DFT results

With PBE0-D3(BJ)/SMD//B3LYP-D4, we obtain for the reaction in which the F⁻ anion in water splits the Si–N bond of SiF-NH at one vertex of a Si4(NH)6 cage mimicking silicon nitride (all other vertices bearing H) (explicit solvation by 3 further H2O, 1 mol dm⁻³ etchant, by an associative mechanism) (remark: this method missed its lab check; in ωB97M-V/SMD it lies below a neighboring minimum, so is no barrier from that side) a Gibbs free energy of TS3 (Si-N bond cleavage) relative to the separated reactants at 25 °C of 40.5 kJ mol⁻¹. With PBEsol on rescaled r2SCAN geometries (VASP), we obtain for Zn on In's site at the intrinsic stacking fault on (111) in InSb (space group F-43m) (charge -1, relative to its site in the bulk on the polar fault's lower-energy side) (remark: not checked against measurements; uncertain by about 0.005 eV from the potential step across the fault) a site energy at 0.5 Å from the fault center toward the cation face (hexagonal stacking) of 0.040 eV, a relative energy of the site in a hexagonally stacked layer 3.3 Å from the fault centre towards the anion-terminated face of 0.022 eV and a relative energy of the site with local cubic stacking 4.3 Å from the fault midplane on the cation-face side of 0.015 eV. Calculations on the reaction Al* + 3 F* + 2 HI(g) → Al vacancy + AlFI2(g) + 2 HF(g) at a top Al atom (originally bonded to 5 F) on AlF3 (amorphous) (1.39 nm² supercell) with ωB97M-V//r2SCAN+rVV10 (remark: r2SCAN+rVV10 missed its lab check on which materials etch; one site of one small amorphous model) yield an overall reaction energy per removed atom of 4.85 eV. Calculations on the reaction Al* + F* + HNMe2(g) → Al(NMe2)* + HF(g) at a top Al atom (originally bonded to 3 F and 3 O) on fluorinated α-phase Al2O3(0001) with 10.2 F per square nanometre (reconstructed surface, 1.37 nm² cell) with HSE06-D3(BJ)//r2SCAN+rVV10 (remark: not checked against measurements; the starting site has a lower form; the surface has many rebuilt forms, and lower ones may exist) yield a ligand uptake energy (negative = exothermic) of -0.08 eV. Calculations on oxygen adatom on a single layer of WSi2N4 in vacuum, with no substrate with dielectric-dependent range-separated hybrid r2SCAN yield an equilibrium charge state at midgap of -1 e, a most positive stable charge state of 0.00 e and a q_min (stable charge states) of -2 e. Calculations on Y-doped rutile TiO2 with 2 Y replacing Ti and 1 O vacancy per 24 formula units (minimum-energy configuration among those examined, no residual stress, sp. gr. P1, rutile parent-cell axes (a ≤ b)) with PBEsol (remark: not checked against measurements; the rutile cell can't hold a distortion that may lower it; undoped rutile TiO2 comes out much too soft; includes local shifts around the defects) yield an average Ti polar off-centering along a of 0.023 Å, a b component of the average Ti polar displacement of 0.032 Å and an average Ti polar off-centering along c of 0.010 Å. With LDA on r2SCAN+rVV10 geometries, we obtain for a nonpolar o-phase (Pbcn) Hf0.5Zr0.5O2 (111) film with 5 layers of metal ions and vacuum on both sides (hkl relative to a 4.9 Å × 5.7 Å × 5.2 Å cell, alternating Hf and Zr cation planes, each surface covered with 2 H2O per 48 Å² cell) (remark: the same calculation in r2SCAN+rVV10 missed its lab check) a specific surface energy (mean of both faces, relative to the crystal and free H2O at 0 K) of 0.08 J m-2 and an E_ads per H2O on the clean slab (negative if exothermic) of -2.143 eV. Calculations on Hf(N(CH3)2)(NH2) adsorbed on Hf/N-terminated HfN(100) with r2SCAN+rVV10//rev-vdW-DF2 (remark: the same calculation in rev-vdW-DF2 missed its lab check; the program warned about an electronic state) yield a reaction energy to form it from solid hafnium and gaseous CH4, NH3 and H2 of -0.68 eV. Calculations on MoO2Cl(ads) → MoOCl(ads) + O(ads) on Si-terminated tetragonal MoSi2(112) with harmonic transition-state theory on optB88-vdW//rev-vdW-DF2 (remark: the same calculation in rev-vdW-DF2 missed its lab check on barriers; the saddle has no imaginary mode on a rigid slab) yield a log10 of the backward rate constant in site⁻¹ s⁻¹ at 300 °C and unit coverages of 4.0. With ωB97M-V//ωB97X-D3(BJ), we obtain for the Br⁻ + RhBr dissociation channel of isolated RhBr2⁻ (remark: not checked against measurements) a ΔE of dissociation at 0 K of 2.70 eV. With rev-vdW-DF2, we obtain for Ir(cyclo[CCH2CH2CHCHCH2CH2CH])(MeCp) adsorbed on Ir(111) precovered with 5.0 O per nm² (supercell area of 1.61 nm²) (remark: this method missed its lab check on clean surfaces) a formation energy E_f with respect to solid iridium and gaseous CH4 and H2 of 12.02 eV and an adsorption energy difference from the bare surface (positive if weaker) of 0.66 eV. With transition-state theory on r2SCAN+rVV10, we obtain for bis(ethylcyclopentadienyl)ruthenium adsorbed on a full inhibitor layer of acetic acid (bound by AcOH + OH* → C2H3O2* + H2O; 0.7 per nm²) on SiOCH, modeled as methylated amorphous SiO2 with 2.8 Si-CH3 and 1.4 OH per nm² (surface cell area 1.45 nm²) (remark: not checked against measurements; one patch of a glass that a learned potential made; the slab may have a lower form; with estimated vibrations) a molecular desorption activation energy from the local Arrhenius slope at 250 °C of 0.58 eV, a lg(A/s⁻¹) for desorption of the undissociated molecule, T = 250 °C of 18.2, a log10(k_des/s⁻¹) for molecular desorption at 150 °C of 11.4 and a log10(k_des/s⁻¹) for molecular desorption at 250 °C of 12.7.